Calculated properties

With PBEsol on HSE06 geometries, we obtain for Ni on Ti's site in anatase TiO2 (I41/amd) (charge -2, spin 1, about D2d symmetry, nucleus: Ti with 6 O at 1.83 to 2.00 Å, 3.74 Å from the atom with the most spin, mean of 4 alike) (remark: hardly checked against measurements for such a metal) a ⁴⁷Ti Fermi contact term a_iso of -0.45 MHz and an A_dip(⁴⁷Ti) (A∥ = A_iso + 2A_dip) of -0.30 MHz.
Calculations on a Pt atom occupying a Ti lattice site in tetragonal SrTiO3 (#140) (charge +1, spin 1/2, about C1 symmetry, nucleus: Ti with 6 O at 1.84 to 2.07 Å, 3.98 Å from the atom with the most spin) with DD-PBE0 on HSE06 geometries (remark: hardly checked against measurements for such a metal; some of the distortion may be the host's own) yield a ⁴⁷Ti Fermi contact term a_iso of 0.62 MHz and an A_dip(⁴⁷Ti) (A∥ = A_iso + 2A_dip) of 0.03 MHz.